{"formula": "amorphous Hf2Si2O5N2", "case": "reaction Hf-N + HCl → Hf-Cl + H-N of one molecule with one Hf-N bond, at one 2.12 Å bond picked for a low transition state, with the attacked Hf bonded to 3 O and 2 N, and the leaving N to 1 Si and 2 Hf at angles of 99° and 135° to the bond", "xc": "rev-vdW-DF2 on r²SCAN+rVV10 geometries", "remark": "barely checked against measurements; a learned potential made the glass; probably about 0.2 eV too low, to judge by coupled cluster on molecules; the search is unsure in glasses with a metal; the attacked bond doesn't fully break", "energy of the transition state with respect to the separated reactants (free molecule and glass) [eV]": 0.83, "energy barrier relative to the most stable pre-reaction complex at the bond [eV]": 0.44}
{"formula": "As2Se3 with an amorphous structure", "case": "reaction Se-Se + HCl → Se-Cl + H-Se of one molecule with one Se-Se bond, at one 2.35 Å bond picked for a low transition state and for a low product, with the attacked Se bonded to 1 Se and 1 As, and the leaving Se to 1 Se and 1 As at an angle of 92° to the bond", "xc": "PBE0-D3(BJ) on r²SCAN+rVV10 geometries", "remark": "barely checked against measurements; a learned potential made the glass; probably about 0.2 eV too low, to judge by coupled cluster on molecules; the highest of 2 saddles", "energy of the transition state with respect to the separated reactants (free molecule and glass) [eV]": 0.70, "energy barrier relative to the most stable pre-reaction complex at the bond [eV]": 0.67}
{"formula": "Si(110) with every top Si atom bearing a single F", "case": "etch step (*Si)SiF3 + Br(g) → *Si• + SiBrF3(g) (Br• breaking the last Si-Si back bond; once the site has reacted with 2 F2), surface unit cell of 1.25 nm²", "xc": "rev-vdW-DF2//r²SCAN+rVV10", "remark": "r2SCAN+rVV10 missed its lab check on barriers; a lower path may exist; semilocal DFT tends to lower or remove radicals' barriers; without the halogen atom's spin-orbit coupling", "ETS − E_separated reactants [eV]": 0.14}
{"formula": "amorphous SiO2 with one OH group to six Si (modelled as Si36O75H6)", "case": "reaction Si-O + CH3OH → Si-OCH3 + H-O of one molecule with one Si-O bond, at one 1.63 Å bond picked for a low transition state, with the attacked Si bonded to 4 O, and the leaving O to 2 Si at an angle of 136° to the bond", "xc": "rev-vdW-DF2 on r²SCAN+rVV10 geometries", "remark": "barely checked against measurements; the glass is a bond-switching model; probably about 0.2 eV too low, to judge by coupled cluster on molecules", "energy of the transition state with respect to the separated reactants (free molecule and glass) [eV]": 0.43}
{"formula": "SiBCN (amorphous, 8 at% H, model formula Si28B24N54C8H10)", "case": "reaction Si-C + CH3OH → Si-OCH3 + H-C of one molecule with one Si-C bond, lowest identified by screening such bonds", "xc": "rev-vdW-DF2 on r²SCAN+rVV10 geometries", "remark": "barely checked against measurements; the glass is a bond-switching model; this glass's gap and easiest reactions may be those of defects; probably about 0.2 eV too low, to judge by coupled cluster on molecules; the molecule may have easier ways to react; the attacked bond doesn't fully break", "energy of the transition state with respect to the separated reactants (free molecule and glass) [eV]": -0.05}
{"formula": "amorphous Si52N56H16 (a model of Si-rich SiN:H at 13 at.% H concentration)", "case": "reaction Si-Si + HCl → Si-Cl + H-Si of one molecule with one Si-Si bond, mean value for 3 representative bonds", "xc": "rev-vdW-DF2 on r²SCAN+rVV10 geometries", "remark": "barely checked against measurements; the glass is a bond-switching model; probably about 0.2 eV too low, to judge by coupled cluster on molecules; many such bonds gave no path; at some sites the attacked bond doesn't fully break", "energy of the transition state with respect to the separated reactants (free molecule and glass) [eV]": 2.40, "energy barrier relative to the most stable pre-reaction complex at the bond [eV]": 0.60}
{"formula": "amorphous SrTiO3", "case": "reaction Sr-O + NH3 → Sr-NH2 + H-O of one molecule with one Sr-O bond, at one 2.41 Å bond picked for a low transition state, with the attacked Sr bonded to 7 O, and the leaving O to 2 Ti and 1 Sr at angles of 106° and 159° to the bond", "xc": "r²SCAN on r²SCAN+rVV10 geometries", "remark": "barely checked against measurements; a learned potential made the glass; other bonds change too; probably about 0.2 eV too low, to judge by coupled cluster on molecules; the search is unsure in glasses with a metal; the attacked bond doesn't fully break", "energy of the transition state with respect to the separated reactants (free molecule and glass) [eV]": 0.71}
{"formula": "Na2Si2O5 with an amorphous structure", "case": "reaction Na-O + H2 → Na-H + H-O of one molecule with one Na-O bond, at one 2.41 Å bond picked for a low transition state, with the attacked Na bonded to 4 O, and the leaving O to 1 Si and 4 Na at angles of 76°, 89°, 112° and 137° to the bond", "xc": "r²SCAN+rVV10", "remark": "barely checked against measurements; a learned potential made the glass; other bonds change too; probably about 0.2 eV too low, to judge by coupled cluster on molecules; the search is unsure in glasses with a metal", "energy of the transition state with respect to the separated reactants (free molecule and glass) [eV]": 1.42}
{"formula": "amorphous TiSi2O6", "case": "reaction Si-O + NH3 → Si-NH2 + H-O of one molecule with one Si-O bond, at one 1.61 Å bond picked as typical, with the attacked Si bonded to 4 O, and the leaving O to 2 Si at an angle of 134° to the bond", "xc": "r²SCAN on r²SCAN+rVV10 geometries", "remark": "barely checked against measurements; a learned potential made the glass; other bonds change too; probably about 0.2 eV too low, to judge by coupled cluster on molecules; the search is unsure in glasses with a metal; the attacked bond doesn't fully break; counted from a lower form of the glass", "energy of the transition state with respect to the separated reactants (free molecule and glass) [eV]": 2.05}
{"formula": "amorphous BN with sp² bonding", "case": "reaction B-N + HCl → B-Cl + H-N of one molecule with one B-N bond, for cleavage of one 1.44 Å bond selected for a low transition-state energy, where the attacked B has 3 N neighbors and the departing N has 3 B neighbors, with angles of 106° and 112° to the bond at that N", "xc": "r²SCAN on r²SCAN+rVV10 geometries", "remark": "barely checked against measurements; the glass is a bond-switching model; probably about 0.2 eV too low, to judge by coupled cluster on molecules; the highest of 2 saddles", "energy of the transition state with respect to the separated reactants (free molecule and glass) [eV]": -0.20}
{"formula": "GeS2 with an amorphous structure", "case": "reaction S-S + HCl → S-Cl + H-S of one molecule with one S-S bond, at one 2.06 Å bond picked for a low transition state, with the attacked S bonded to 1 S and 1 Ge, and the leaving S to 2 S at an angle of 107° to the bond", "xc": "r²SCAN+rVV10", "remark": "barely checked against measurements; a learned potential made the glass; probably about 0.2 eV too low, to judge by coupled cluster on molecules; the highest of 3 saddles; a higher saddle may lie on the way", "energy of the transition state with respect to the separated reactants (free molecule and glass) [eV]": 1.07, "energy barrier relative to the most stable pre-reaction complex at the bond [eV]": 1.23}
{"formula": "GeSe2 with an amorphous structure", "case": "reaction Ge-Se + H2O → Ge-OH + H-Se of one molecule with one Ge-Se bond, single typical site: bond length 2.36 Å, Ge under attack with 4 Se neighbors, departing Se with 2 Ge neighbors and a bond angle of 95°", "xc": "PBE0-D3(BJ) on r²SCAN+rVV10 geometries", "remark": "barely checked against measurements; a learned potential made the glass; probably about 0.2 eV too low, to judge by coupled cluster on molecules; a higher saddle may lie on the way", "energy of the transition state with respect to the separated reactants (free molecule and glass) [eV]": 0.87, "energy barrier relative to the most stable pre-reaction complex at the bond [eV]": 1.27}
{"formula": "Si2N2O (amorphous, surface groups per nm²: 1.7 NH2, 3.4 OH, 3.4 NH)", "case": "etch step (*NH)2(*O)Si(OH) + HF(g) + NH3(g) → (*NH)2SiF(OH) + *OH + NH3(g) (HF breaking the Si-O back bond, with NH3 as the proton's relay), 1.18 nm² slab cell, reaction at the Si with starting bonds of 1.62 and 1.66 Å to O and 1.70 and 1.73 Å to N, of which the 1.66 Å one is cleaved", "xc": "HSE06-D3(BJ)//r²SCAN+rVV10", "remark": "r2SCAN+rVV10 missed its lab check on barriers; a higher saddle may lie on the way; its edge-sharing tetrahedra may be unusually reactive; one patch of a glass that a learned potential made; one site of one small amorphous model; the surface is metastable, as it has a lower form", "energy of the transition state with respect to the infinitely separated reactants [eV]": -0.21, "activation energy of the reverse reaction starting from the adsorbed products [eV]": 1.09}
{"formula": "hydrogenated amorphous silicon carbon nitride (SiCN:H) with 21 at.% H (model composition Si46N32C26H28)", "case": "reaction Si-H + H2 → Si-H + H2 of one molecule with one Si-H bond, lowest identified by screening such bonds", "xc": "PBE0-D3(BJ) on r²SCAN+rVV10 geometries", "remark": "barely checked against measurements; the glass is a bond-switching model; this glass's gap and easiest reactions may be those of defects; probably about 0.2 eV too low, to judge by coupled cluster on molecules", "energy of the transition state with respect to the separated reactants (free molecule and glass) [eV]": 2.11}
{"formula": "amorphous organosilica (SiCOH) with a quarter of its siloxane linkages replaced by Si-CH2-Si (represented by Si32C16O48H32)", "case": "reaction Si-C + HBr → Si-Br + H-C of one molecule with one Si-C bond, for one representative 1.84 Å Si–C bond, attacked Si coordinated by 3 O and 1 C, leaving C by 2 H and 2 Si, at 110°, 110° and 110° to the breaking bond", "xc": "r²SCAN on r²SCAN+rVV10 geometries", "remark": "barely checked against measurements; the glass is a bond-switching model; probably about 0.2 eV too low, to judge by coupled cluster on molecules", "energy of the transition state with respect to the separated reactants (free molecule and glass) [eV]": 1.99, "energy barrier relative to the most stable pre-reaction complex at the bond [eV]": 2.26}
{"formula": "amorphous SiOCN with 11% H (modelled as Si40O40N18C10H14)", "case": "reaction Si-O + H2S → Si-SH + H-O of one molecule with one Si-O bond, at one 1.61 Å bond picked as typical, with the attacked Si bonded to 2 O, 1 N and 1 C, and the leaving O to 2 Si at an angle of 152° to the bond", "xc": "PBE0-D3(BJ) on r²SCAN+rVV10 geometries", "remark": "barely checked against measurements; the glass is a bond-switching model; probably about 0.2 eV too low, to judge by coupled cluster on molecules; the attacked bond doesn't fully break", "energy of the transition state with respect to the separated reactants (free molecule and glass) [eV]": 2.30, "energy barrier relative to the most stable pre-reaction complex at the bond [eV]": 1.93}
{"formula": "HfAl2O5 with an amorphous structure", "case": "reaction Hf-O + NH3 → Hf-NH2 + H-O of one molecule with one Hf-O bond, one bond chosen for product stability, 1.96 Å long, coordination 6 O at the attacked Hf and 2 Hf at the leaving O, angle at that O 139°", "xc": "PBE0-D3(BJ) on r²SCAN+rVV10 geometries", "remark": "barely checked against measurements; a learned potential made the glass; other bonds change too; probably about 0.2 eV too low, to judge by coupled cluster on molecules; the search is unsure in glasses with a metal; leaves out any barrier to the bond's final parting", "energy of the transition state with respect to the separated reactants (free molecule and glass) [eV]": 1.85}
{"formula": "bare Ge(100), with buckled dimers (p(2×2))", "case": "reaction Ti(NMe2)4 → Ti(NMe2)3* + NMe2* (dissociative adsorption), surface cell area 1.28 nm²", "xc": "HSE06-D3(BJ)//r²SCAN+rVV10", "remark": "r2SCAN+rVV10 missed its lab check on barriers; a higher saddle may lie on the way; the saddle covers only a later part of the step", "ETS − E(separated reactants) [eV]": -1.58}
{"formula": "amorphous Si44O66 cell representing SiOₓ at x = 1.5", "case": "reaction Si-O + NH3 → Si-NH2 + H-O of one molecule with one Si-O bond, single typical site: bond length 1.63 Å, Si under attack with 4 O neighbors, departing O with 2 Si neighbors and a bond angle of 156°", "xc": "r²SCAN on r²SCAN+rVV10 geometries", "remark": "barely checked against measurements; the glass is a bond-switching model; probably about 0.2 eV too low, to judge by coupled cluster on molecules", "energy of the transition state with respect to the separated reactants (free molecule and glass) [eV]": 1.92, "energy barrier relative to the most stable pre-reaction complex at the bond [eV]": 2.07}
{"formula": "MgSiO3 with an amorphous structure", "case": "reaction Mg-O + NH3 → Mg-NH2 + H-O of one molecule with one Mg-O bond, for cleavage of one typical Mg–O bond of length 2.09 Å, Mg center bound to 5 O, departing O bound to 1 Si and 3 Mg, angles at O of 91°, 95° and 104° to the bond", "xc": "PBE0-D3(BJ) on r²SCAN+rVV10 geometries", "remark": "barely checked against measurements; a learned potential made the glass; other bonds change too; probably about 0.2 eV too low, to judge by coupled cluster on molecules; the search is unsure in glasses with a metal; a higher saddle may lie on the way", "energy of the transition state with respect to the separated reactants (free molecule and glass) [eV]": 2.32}
{"formula": "amorphous ZrSiO4", "case": "reaction Si-O + H2 → Si-H + H-O of one molecule with one Si-O bond, at one 1.67 Å bond picked for a low product, with the attacked Si bonded to 4 O, and the leaving O to 1 Si and 2 Zr at angles of 98° and 105° to the bond", "xc": "PBE0-D3(BJ) on r²SCAN+rVV10 geometries", "remark": "barely checked against measurements; a learned potential made the glass; probably about 0.2 eV too low, to judge by coupled cluster on molecules; the search is unsure in glasses with a metal", "energy of the transition state with respect to the separated reactants (free molecule and glass) [eV]": 1.69, "energy barrier relative to the most stable pre-reaction complex at the bond [eV]": 1.80}
{"formula": "La2Hf2O7 with an amorphous structure", "case": "reaction La-O + NH3 → La-NH2 + H-O of one molecule with one La-O bond, for cleavage of one typical La–O bond of length 2.55 Å, La center bound to 8 O, departing O bound to 1 Hf and 3 La, angles at O of 101°, 111° and 115° to the bond", "xc": "PBE0-D3(BJ) on r²SCAN+rVV10 geometries", "remark": "barely checked against measurements; a learned potential made the glass; other bonds change too; probably about 0.2 eV too low, to judge by coupled cluster on molecules; the search is unsure in glasses with a metal; the attacked bond doesn't fully break; includes a lasting rearrangement of the glass; a higher saddle may lie on the way", "energy of the transition state with respect to the separated reactants (free molecule and glass) [eV]": 1.51}
{"formula": "hydroxylated α-cristobalite SiO2(101) (4.9 OH/nm², single silanols)", "case": "etch step (*O)3SiF + HCl(g) + NH3(g) → (*O)2SiClF + *OH + NH3(g) (HCl breaking the Si-O back bond, with NH3 as the proton's relay), 1.63 nm² supercell", "xc": "HSE06-D3(BJ)//r²SCAN+rVV10 with a CCSD(T) cluster correction", "remark": "r2SCAN+rVV10 missed its lab check on barriers; a higher saddle may lie on the way; the saddle covers only a later part of the step", "energy of the transition state with respect to the infinitely separated reactants [eV]": 0.41}
{"formula": "β-Si3N4(0001) with OH and NH coverages of 6.0 and 6.0 nm⁻²", "case": "etch step (*N)2(*NH)Si(OH) + HF(g) + NH3(g) → (*N)2SiF(OH)···*NH2 + NH3(g) (HF adding across the Si-N back bond (to *NH), with NH3 as the proton's relay), 1.50 nm² supercell", "xc": "rev-vdW-DF2//r²SCAN+rVV10", "remark": "r2SCAN+rVV10 missed its lab check on barriers; a higher saddle may lie on the way; a lower path may exist; the saddle covers only a later part of the step; the surface is metastable, as it has a lower form", "energy of the transition state with respect to the infinitely separated reactants [eV]": 0.03}